| formula | symmetry | functional | formation energy [eV per atom] |
|---|---|---|---|
| CuGa2Se3Br | Cm | r²SCAN+rVV10 | -0.65 |
| Ca3Pd6In2 | Im-3m | r2SCAN | -0.71 |
| Mn4Co3Rh | I4/mmm | r2SCAN | -0.17 |
| Pd8Te2Se | C2/m | r2SCAN | -0.23 |